r²SCAN+rVV10 run on C18H38FeN14Ni [#2] finished: site moments (Ni) = 1.59 μB
r2SCAN meta-GGA run on La-Rh-Cu-Sn compound LaRhCuSn2 [#11] finished: mean Bader charge (La) = 1.57 e, mean Bader charge (Rh) = -1.16 e, mean Bader charge (Cu) = -0.37 e, mean Bader charge (Sn) = -0.02 e
r²SCAN+rVV10 run on Ca(O2)2 [P2/m] finished: bulk modulus = 40 GPa
r2SCAN meta-GGA run on Nb-Au-Zn compound NbAu2Zn [#123] finished: volume = 16.5 Å³ per atom
r²SCAN+U run on yttrium chromium fluoride YCrF5 [#14] finished: field gradient Vzz (Y) = -1.91 ×10²¹ V/m², field gradient's asymmetry (Y) = 0.65, field gradient Vzz (Cr) = 0.74 ×10²¹ V/m², field gradient's asymmetry (Cr) = 0.92, quadrupole coupling size (Cr) = 2.67 MHz, highest NQR line (Cr) = 1.51 MHz
r2SCAN meta-GGA run on Ba-Ca-La-Pt compound BaCaLa2Pt [#123] finished: electrons per atom (filled shells, Pt 5d) = 8.9, band centre from the Fermi level (filled shells, Pt 5d) = -3.87 eV
r²SCAN+rVV10 run on C18H6Ag2N14 [#14] finished: formation energy = 0.32 eV per atom
r2SCAN meta-GGA run on Zr-Cu-Ga compound Zr2CuGa2 [#127] finished: interband ε2 (0.5 eV) = 50, interband ε2 (0.75 eV) = 28, interband ε2 (1 eV) = 26, interband ε2 (1.25 eV) = 26, interband ε2 (1.5 eV) = 29, interband ε2 (2 eV) = 22
HSE06 hybrid DFT run on KHfPS5 [C2/m] finished: calculated least direct gap = 3.11 eV, calculated band gap with spin-orbit coupling = 2.96 eV, calculated least direct gap with spin-orbit coupling = 3.12 eV
r2SCAN meta-GGA run on europium rhodium fluoride EuRhF6 [#2] finished: magnetisation = 0.59 T
r2SCAN meta-GGA run on Fe-Rh-Ga compound Fe3Rh4Ga [#123] finished: net magnetic moment = 1.65 μB per atom
r2SCAN meta-GGA run on V-In-Ga compound V6InGa [#200] finished: log moment slope with log volume = 2.32, hydrostatic bulk modulus = 121 GPa
r2SCAN meta-GGA run on Y10Ge3Sb3 [#189] finished: formation energy = -0.99 eV per atom
r2SCAN meta-GGA run on La-Y-Mg-Au compound LaY2MgAu4 [#166] finished: electrons per atom (filled shells, La 5d) = 2.3, band centre from the Fermi level (filled shells, La 5d) = -2.34 eV, electrons per atom (filled shells, La 4f) = 0.2, band centre from the Fermi level (filled shells, La 4f) = -2.24 eV, electrons per atom (filled shells, Y 4d) = 2.3, band centre from the Fermi level (filled shells, Y 4d) = -2.60 eV
r2SCAN meta-GGA run on strontium platinum gallium germanide Sr2Pt4GaGe3 [#115] (remark: metallic, and in good metals electrons carry most of the heat) finished: bulk over shear modulus = 4.54, longitudinal sound speed = 3.69 km/s, transverse sound speed = 1.52 km/s, mean sound speed = 1.72 km/s, Debye temperature = 190 K, minimum lattice thermal conductivity = 0.51 W/(m K)
r2SCAN meta-GGA run on Ca-Ni-Al compound CaNiAl4 [#63] finished: wavelength (dip in reflectance) = 540 nm, reflectance (dip in reflectance) = 57 %